1. Fe3NiS6 in R-3: DFT (PBEsol) average DOS within approximately ±0.2 eV of the Fermi level 0.968 states/eV per atom, spin polarisation in the vicinity of the Fermi level -42.90 %, highest spin magnetic moment among all atomic sites 1.069 μ_B
2. NiIr7 in #139: HSE06 hybrid DFT average DOS within approximately ±0.2 eV of the Fermi level 0.757 states/eV per atom
3. Ti2MoSeTe5 in Cm: HSE06 hybrid DFT average DOS within approximately ±0.2 eV of the Fermi level 0.530 states/eV per atom
4. Y4Ir3Au in P4/mmm, at 6 GPa: rSCAN (remark: doubtful) average DOS within approximately ±0.2 eV of the Fermi level 0.369 states/eV per atom
5. Sr2AgBi in #123, initial structure: P4/mmm, variant 2: DFT (PBEsol) average DOS within approximately ±0.2 eV of the Fermi level 0.332 states/eV per atom, mean Fermi velocity ⟨v_F⟩ 5.362 10⁵ m/s, energy relative to the P4/mmm (form 1) phase -46.38 meV atom⁻¹
6. Ag3In5 in #8: HSE06 hybrid DFT (remark: doubtful) average DOS within approximately ±0.2 eV of the Fermi level 0.293 states/eV per atom
7. RuPt3 in #129: r2SCAN meta-GGA average DOS within approximately ±0.2 eV of the Fermi level 1.245 states/eV per atom
8. L12 Au3Cu, (111) biaxial strain, ε_∥ = +2%, ε_⊥ = 0: optB88-vdW (remark: doubtful) average DOS within approximately ±0.2 eV of the Fermi level 0.330 states/eV per atom, mean Fermi velocity ⟨v_F⟩ 8.769 10⁵ m/s